Compound & Space group & System & Functional & Result \\
\hline
Cr3C2 & #63 & +2.4% [010] uniaxial strain, lateral dimensions fixed & r²SCAN & electronic DOS in a window of about ±0.2 eV centered on the Fermi energy 0.687 states/eV per atom; strain energy Es 8.095 meV atom⁻¹; uniaxial stress σ (positive in tension) 12.07 GPa \\
Ni3Au2CoSi6 & #99 & - & HSE & electronic DOS in a window of about ±0.4 eV centered on the Fermi energy 0.232 states/eV per atom \\
stannite-type CuMn2InSe4 & I-42m & - & PBEsol+U & net magnetization 0.00 Bohr magnetons per atom \\
GaIr2W & #123 & - & r²SCAN-L & ΔHf -0.36 eV atom⁻¹ \\
LaCdIn2Al4 & P4/mmm & +3% uniaxial strain along [110], other dimensions held & HSE12s & electronic DOS in a window of about ±0.2 eV centered on the Fermi energy 0.328 states/eV per atom \\
ZnBi2O6 & Pnnm & - & r²SCAN & ρ_calc 7.945 g/cm^3; avg. NN distance rNN 2.062 angstrom; unit-cell parameter a 4.885 angstrom; b 5.457 angstrom; c 9.085 angstrom; ⟨dNN⟩ (Zn site, 6-fold coordination) 2.079 angstrom \\
K2TeI6 & #148 & - & rVV10 & bulk modulus 16 GPa \\
Os3Cr & #59 & - & SG4 & electronic DOS in a window of about ±0.2 eV centered on the Fermi energy 0.795 states/eV per atom \\
NbHfCdC & #10 & - & HSE & theoretical band gap Eg 0.00 eV \\
CoIr2Mo & #63 & - & PBEsol+DMFT & max. long-lived d moment (PM state) 0.276 μB; instantaneous d-shell moment (maximum over sites) 1.757 μB; quasiparticle mass renormalisation 1.249 \\
Sn2CdS3 & #65 & - & rev-vdW-DF2 & ΔHf -0.56 eV atom⁻¹ \\
ZrTi4Se10 & P-3m1 & at 4 GPa & HSE06+D3(BJ) & volume 19.4 Å³ per atom \\